[r2SCANh] Li2BaSiSSe3 (Cm): calculated largest gap near E_F = 3.102 eV, calculated E_LUMO − E_HOMO = 3.102 eV
[HSE12s] Ta5Fe (C2/m) (remark: doubtful): mean atomic volume = 17.6 Å3/atom
[GGA-PBEsol] MoMn2Ga (P4/mmm), W(Mo), W doping level: 12.5%: cell length a = 2.975 Å, unit-cell edge length c = 5.641 Å, mean dopant–neighbour distance over the 14 closest atoms = 2.697 Å, ΔV/V (per-atom volumes) = 0.136 %
[r²SCAN] ZrTiN (C2/m), neutral N(i), 36-atom host supercell: maximum host-atom displacement = 0.130 Å
[HSE06] LaYRhCu (F-43m), (110) slab, 7.4-Å-thick slab (remark: doubtful): electronic density of states near the Fermi level (within about 0.2 eV) = 0.644 states/eV per atom
[r2SCAN+rVV10] BaMg2Sn2 (P4/nmm): electronic density of states near the Fermi level (within about 0.4 eV) = 0.216 states/eV per atom
[r2SCAN+rVV10] hawleyite (cadmium sulfide), Ca(Cd), on 1 of 16 sublattice sites: ΔE_sub = -2.56 eV
[MACE-MPA-0 (machine-learned potential)] CrMoFe (Cmmm): Θ_D (elastic) = 472.6 K
[GGA-PBEsol] PbCd2Hg2Se5 (P1), neutral V(Cd) (site 1 of 2), 30-atom host supercell: average outward relaxation of the first-neighbor shell around the defect = -0.146 Å, maximum host-atom displacement = 0.356 Å
[rev-vdW-DF2] fcc platinum, Sb(Pt), on 1 of 27 sublattice sites: electronic density of states near the Fermi level (within about 0.4 eV) = 1.367 states/eV per atom
[HSE06] MoSn5 (I4/mcm): electronic density of states near the Fermi level (within about 0.4 eV) = 0.197 states/eV per atom
[GGA-PBEsol] Ti2Nb2CN3 (P4/mmm), (110) surface, 4.3 Å film: γ_surf = 1.55 J/m2
[r²SCAN] Mg2LaPd2 (I4/mmm), (100) slab, 6.2-Å-thick slab: WF = 3.59 eV
[GGA-PBEsol] AgGa2Se4 (P-42m), In substituting for Ag, 1 in 4: ΔE_sub = -1.62 eV
[WC] Fe3PtNi8 (P2/m): electronic density of states near the Fermi level (within about 0.4 eV) = 0.841 states/eV per atom, spin polarisation in the vicinity of the Fermi level = -58.23 %, largest atomic spin magnetic moment = 2.900 μB
[GGA-PBEsol] PtAuSn4 (P4/mmm), (101) slab, 11.4-Å-thick slab (remark: doubtful): electronic density of states near the Fermi level (within about 0.2 eV) = 0.466 states/eV per atom
[HSEsol] Zn2GeTe4 (I-42m), (101) slab, 5.3-Å-thick slab: calculated electronic band gap = 2.06 eV
[r²SCAN] Zr2S3 (P-31c), neutral V(Zr) (site 1 of 3), in the sulfur-rich limit, using a cell of 40 atoms: ΔE_f = -1.65 eV
[MACE-MPA-0 (machine-learned potential)] LiNbO3-type zinc metastannate (R3c), Ag(Sn), on 1 of 8 sublattice sites: ΔE_sub = 5.98 eV
[r²SCAN] Ag2GeTe3 (Cc), Ga(Ge), on 1 of 6 sublattice sites: ΔE_sub = -0.81 eV
[HISS] Sc5ZrRu6 (Immm), (001) surface, 20.2 Å film: electronic density of states near the Fermi level (within about 0.2 eV) = 0.457 states/eV per atom
[HSE06] TaRh (P2/m), (001) slab, 4.5-Å-thick slab (remark: doubtful: it includes the strain energy of another functional's geometry): γ_surf = 2.33 J/m2
[LMBJ] PbBAsO5 (P31), neutral B(i), 24-atom host supercell: net spin magnetic moment per cell = 1 μB, largest atomic spin magnetic moment = 0.363 μB
[HSE06] 4H-germanium carbide: cell length a = 3.221 Å, unit-cell edge length c = 10.55 Å, theoretical density = 5.930 g/cm3, nearest-neighbor distance averaged over all atoms = 1.973 Å, average distance d_avg from Ge to the 4 nearest atoms = 1.974 Å
[r²SCAN] ScAl2N3 (P3m1), neutral V(N) (site 4 of 6), 48-site supercell, all Δμ = 0 relative to the elemental phases: ΔE_f = 5.39 eV
[r²SCAN] LaRu2GeN (Cmcm), (100) slab, 7.9-Å-thick slab: electronic density of states near the Fermi level (within about 0.2 eV) = 0.703 states/eV per atom
[GGA-PBEsol] MgNd2Ni2 (P4/mbm): formation energy per atom = -0.24 eV per atom
[HISS+SOC] CaGa2SiN4 (I-42m), (100) slab, 12.3-Å-thick slab: electron affinity = 4.46 eV
[HSE06] Ga7P3As4 (Imm2): calculated largest gap near E_F = 1.820 eV, calculated E_LUMO − E_HOMO = 1.820 eV
[HISS] Zr2N2Se (P63/mmc), (10-11) slab, 12.2-Å-thick slab: calculated electronic band gap = 2.14 eV
[RS-DDH] NaScBi2O6 (R3), neutral O interstitial, 30-atom cell: calculated largest gap near E_F = 2.228 eV, calculated E_LUMO − E_HOMO = 2.228 eV
[GGA-PBEsol] chalcopyrite zinc silicon phosphide (I-42d): Hill-averaged shear modulus G_H = 55.38 GPa, isotropic Young's modulus in the Voigt–Reuss–Hill (VRH) scheme = 138.6 GPa, C11 = 144.1 GPa, C12 = 64.40 GPa, C13 = 68.65 GPa, C33 = 142.4 GPa